At the r2SCAN+rVV10 level, 6 ML WSe₂ with layer sequence (AbA)(BcB)(CaC)(AbA)(BcB)(CaC) (anion positions in capital letters, lowest atomic plane first) (remark: not checked against measurements) shows a site-averaged electrostatic potential difference φ_2 − φ_1 (layers indexed bottom to top) of -40.6 mV, an interlayer electron transfer from layer 1 up to layer 2 of 1.35 ×10¹² cm⁻², a site-averaged electrostatic potential difference φ_3 − φ_2 (layers indexed bottom to top) of -49.0 mV, an interlayer electron transfer from layer 2 up to layer 3 of 1.45 ×10¹² cm⁻², a site-averaged electrostatic potential difference φ_4 − φ_3 (layers indexed bottom to top) of -49.3 mV and an interlayer electron transfer from layer 3 up to layer 4 of 1.46 ×10¹² cm⁻².
According to rev-vdW-DF2 with spin-orbit coupling, a 5-layer stack of BN in Ab Bc Ab Ca Ac stacking (anion positions in capital letters, lowest atomic plane first) (remark: not checked against measurements) has a site-averaged electrostatic potential difference φ_2 − φ_1 (layers indexed bottom to top) of 157.1 mV, a site-averaged electrostatic potential difference φ_3 − φ_2 (layers indexed bottom to top) of -134.1 mV, a site-averaged electrostatic potential difference φ_4 − φ_3 (layers indexed bottom to top) of -139.8 mV and a site-averaged electrostatic potential difference φ_5 − φ_4 (layers indexed bottom to top) of -30.8 mV.
According to rev-vdW-DF2, 5-ML WS₂ with AbA/BaB/AcA/CbC/BcB interlayer registry (anion positions in capital letters, lowest atomic plane first) (remark: not checked against measurements) has a site-averaged electrostatic potential difference φ_2 − φ_1 (layers indexed bottom to top) of 8.4 mV, a site-averaged electrostatic potential difference φ_3 − φ_2 (layers indexed bottom to top) of -60.6 mV, a site-averaged electrostatic potential difference φ_4 − φ_3 (layers indexed bottom to top) of -61.3 mV and a site-averaged electrostatic potential difference φ_5 − φ_4 (layers indexed bottom to top) of -8.9 mV.
According to optB86b-vdW, a 5-layer stack of MoS2 in AbA BcB CaC AbA CaC stacking (anion positions in capital letters, lowest atomic plane first) (remark: not checked against measurements) has a site-averaged electrostatic potential difference φ_2 − φ_1 (layers indexed bottom to top) of -50.4 mV, a site-averaged electrostatic potential difference φ_3 − φ_2 (layers indexed bottom to top) of -59.5 mV, a site-averaged electrostatic potential difference φ_4 − φ_3 (layers indexed bottom to top) of -58.0 mV and a site-averaged electrostatic potential difference φ_5 − φ_4 (layers indexed bottom to top) of 48.7 mV.